DFT results

Task: estimate the HSE06 hybrid DFT result for Rb₃Ce₂PaSe₆ [C2/m].
Answer: computed band gap 0.0 eV